First-principles data

We ran DFT-r2SCAN on an O atom (bonded to 1 Ga and 2 Zn; 2.87 Å from the defect) at an O vacancy holding one H (charge +1; as H on metal; the missing O was bonded to 1 Ga and 3 Zn; nearest metals Ga at 1.8 Å, Zn at 1.9 Å, Zn at 2.9 Å, Zn at 3.1 Å and Ga at 3.3 Å) in non-crystalline InGaZnO<sub>4</sub> formed by cooling at 3 kelvin per picosecond (remark: such values missed their lab check; a learned potential made the glass; includes a lasting rearrangement of the glass) and found that its ¹⁷O quadrupole coupling constant (C_Q) is 5.31 MHz and its electric field gradient asymmetry parameter is 0.66.